Simulation summary

formula; space group; functional; remark; result
Y5Sc4Mg; P2/m, monoclinic; r2SCAN; -; "shear modulus 27.3 GPa; Young's modulus 68.3 GPa; Poisson ratio 0.25; density 3.71 g/cm³; hydrostatic bulk modulus 45.6 GPa; universal anisotropy index 0.56"
Ag8Ga6Sn; R-3, rhombohedral; r2SCAN; -; "electrons per atom (filled shells, Ag 4d) 9.8; band centre from the Fermi level (filled shells, Ag 4d) -5.16 eV; electrons per atom (filled shells, Ga 4s) 1.3; band centre from the Fermi level (filled shells, Ga 4s) -6.00 eV; electrons per atom (filled shells, Ga 4p) 2.2; band centre from the Fermi level (filled shells, Ga 4p) -3.65 eV"
Zr3RuCu; Cmcm, orthorhombic; r2SCAN; -; "mean Bader basin volume (Zr) 16.5 Å³; mean Bader basin volume (Ru) 24.7 Å³; mean Bader basin volume (Cu) 17.5 Å³"
BaCuScSe3; P21/m, monoclinic; r²SCAN+rVV10; -; "elastic constant (C11) 71.1 GPa; elastic constant (C12) 37.4 GPa; elastic constant (C13) 37.5 GPa; elastic constant (C22) 114 GPa; elastic constant (C23) 28.6 GPa; elastic constant (C33) 99.6 GPa"
LaRuSn; Pnma, orthorhombic; r2SCAN; -; "field gradient Vzz (La) 21.6 ×10²¹ V/m²; field gradient's asymmetry (La) 0.08; quadrupole coupling size (La) 108 MHz; highest NQR line (La) 23.1 MHz; field gradient Vzz (Ru) 15.6 ×10²¹ V/m²; field gradient's asymmetry (Ru) 0.37"
Ba3Ga8; Immm, orthorhombic; r2SCAN; -; resistivity times mean free path along worst axis 68.6 ×10⁻¹⁶ Ω m²
Sr2Pd3Ga4Sn; P-4m2, tetragonal; r2SCAN; -; "elastic constant (C11) 105 GPa; elastic constant (C12) 53.4 GPa; elastic constant (C13) 71.2 GPa; elastic constant (C33) 113 GPa; elastic constant (C44) 30.3 GPa; elastic constant (C66) 16.9 GPa"
Tl3Y3SnS8; R-3m, rhombohedral; r²SCAN+rVV10; -; formation energy -1.46 eV per atom
KPu2F6; I4/mmm, tetragonal; r²SCAN+U; -; "colour CIELAB (L*) 35; colour CIELAB (a*) -8; colour CIELAB (b*) 1; colour CIELAB (C*) 8"
FeC6O4Cl2·3H2O; C2/c, monoclinic; r²SCAN+U+rVV10; -; formation energy -0.81 eV per atom
K3PaSn2Te6; C2/m, monoclinic; r²SCAN+rVV10; -; "nearest neighbours (Pa–Te) 3.02 Å; nearest neighbours (Sn–Te) 3.17 Å; nearest neighbours (K–Te) 3.47 Å"
La2Ru2Sn; C2/c, monoclinic; r2SCAN; -; "absorption of a small sphere in water (400 to 700 nm) 12 μm²/μm³; absorption of a small sphere in water (700 to 1350 nm) 3.6 μm²/μm³"
DyVO4 (dysprosium vanadate); I41/a, tetragonal; r²SCAN shifted to the HSE06 gap; 4f levels left out; "onset of direct absorption at 1 per μm 4.50 eV; computed onset above band gap 0.14 eV; onset of direct absorption at 10 per μm 4.78 eV; direct absorption at 589 nm 0.00 per μm; efficiency of an ideal solar cell 0.5 μm thick by direct absorption 0.0 %"
LaAu4Sn6; I-42m, tetragonal; r2SCAN; -; states at Fermi level with spin-orbit coupling 0.42 per eV per atom
Zn2Ga5; C2/c, monoclinic; r2SCAN; -; "interband ε2 (0.5 eV) 129; interband ε2 (0.75 eV) 89; interband ε2 (1 eV) 62; interband ε2 (1.25 eV) 45; interband ε2 (1.5 eV) 34; interband ε2 (2 eV) 26"
RbKSnCl4; I4mm, tetragonal; r²SCAN+rVV10; -; "nearest neighbours (Sn–Cl) 2.70 Å; nearest neighbours (K–Cl) 3.01 Å; nearest neighbours (Rb–Cl) 3.14 Å"